{"formula": "amorphous HfO2 surface bearing 6.7 OH groups per nm²", "case": "HfCl4 adsorbed on a full inhibitor layer of butyl(dimethylamino)dimethylsilane (bound by SiMe2(nBu)(NMe2) + H* → SiC6H15* + C2H7N; 2.5 per nm²), less one molecule per cell,, 1.19 nm² cell", "xc": "transition-state theory on HSE06-D3(BJ)//r²SCAN+rVV10", "remark": "not checked against measurements; one patch of a glass that a learned potential made; with estimated vibrations", "Arrhenius activation energy of molecular desorption at 250 °C [eV]": 1.71, "150 °C rate constant for desorption as the intact molecule, as log10(k/s⁻¹)": -2.9, "250 °C rate constant for desorption as the intact molecule, as log10(k/s⁻¹)": 1.1, "350 °C rate constant for desorption as the intact molecule, as log10(k/s⁻¹)": 3.7}
{"formula": "clean (0001) facet of Ru", "case": "reaction Si(OH)(OtBu)3 → C12H27O4Si* + H* (by O-H scission; Si(OH)(OtBu)3 = tris(tert-butoxy)(hydroxy)silane) at a full inhibitor layer of aniline (bound by aniline → C6H6N* + ½ H2; 1.9 per nm²), less one molecule per cell,, 1.57 nm² cell, gas at 10 Pa", "xc": "transition-state theory on optB88-vdW//r²SCAN+rVV10", "remark": "not checked against measurements; an unconfirmed saddle; other bonds change too; with estimated vibrations", "log10 of the back-reaction rate constant in s⁻¹ at 250 °C": 12.0}
{"formula": "clean (111) facet of Cu", "case": "reaction CoCp(CO)2 → Co(C5H5)(CO)* + CO* (CoCp(CO)2 = dicarbonyl(cyclopentadienyl)cobalt) at a full inhibitor layer of aniline (bound by aniline → C6H6N* + ½ H2; 5.4 per nm²), less one molecule per cell,, 1.48 nm² cell", "xc": "rev-vdW-DF2//r²SCAN+rVV10", "remark": "not checked against measurements; the top may be a constrained point on the way into the layer", "E_TS − E(separated reactants) [eV]": 2.39, "E_TS(inhibited) − E_TS(uninhibited), each at its best site [eV]": 2.99}
{"formula": "clean (111) facet of Ir", "case": "MoCl5 adsorbed on a full inhibitor layer of aniline (bound by aniline → aniline*; 1.3 per nm²), less one molecule per cell,, 1.59 nm² cell", "xc": "transition-state theory on r²SCAN+rVV10", "remark": "not checked against measurements; with estimated vibrations", "Arrhenius activation energy of molecular desorption at 400 °C [eV]": 4.29, "lg(A/s⁻¹) for desorption of the undissociated molecule, T = 400 °C": 19.1, "250 °C rate constant for desorption as the intact molecule, as log10(k/s⁻¹)": -22.3, "400 °C rate constant for desorption as the intact molecule, as log10(k/s⁻¹)": -13.0, "550 °C rate constant for desorption as the intact molecule, as log10(k/s⁻¹)": -7.2}